Simulation summary

r2SCAN meta-GGA predicts that TcOsAl₂ (P4/mmm, no. 123) has a net magnetic moment of 0.00 μB/atom. HSE06 hybrid DFT gives zinc silicon nitride (ZnSiN₂) (Pmc2₁, no. 26) a net magnetic moment of 0.00 μB/atom. r2SCAN meta-GGA predicts that Hf₆TcH (I4̄m2, no. 119) has a net magnetic moment of 0.00 μB/atom. r2SCAN+rVV10 gives La2ZnSb4 (P-4m2) a net magnetic moment of 0.00 μB/atom. r2SCAN+rVV10 gives CsGeBrCl2 (Cm) a net magnetic moment of 0.00 μB/atom. r2SCAN+rVV10 predicts that Ag₃IBr₃Cl (C2/m, no. 12) has a net magnetic moment of 0.00 μB/atom. r2SCAN+rVV10 predicts that BaTl₂Bi₂Se₂ (R3̄m, no. 166) has a net magnetic moment of 0.00 μB/atom. GGA-PBEsol gives AgZnScS3 (R3m) a net magnetic moment of 0.00 μB/atom.